We ran PBEsol on InNaSiO4 in I-4 and found that its mean electron mass is 0.47 electron masses.

We ran LAK on ordered Mg0.5Cd0.25Hg0.25S0.25Se0.75 in Amm2 and found that its mean electron mass is 0.18 electron masses.

When IrRbS2 in R3m is calculated with r2SCAN, the mean electron mass is 0.44 electron masses.

We ran PBEsol on SnZnSe3 in R-3 (remark: doubtful: the gap is so narrow that the bands may be inverted) and found that its mean electron mass is 0.06 electron masses.

We ran PBEsol on TlRb2CsCl4 in I4/mmm and found that its mean electron mass is 0.71 electron masses.

We ran HSE06 on VMg5O6 in C2/m and found that its mean electron mass is 0.36 electron masses.

When TiCdCu2S2Se2 in Fmm2 is calculated with LDA, the mean electron mass is 0.80 electron masses.

We ran optB86b-vdW on TaLaN2O in Ima2 and found that its mean electron mass is 0.39 electron masses.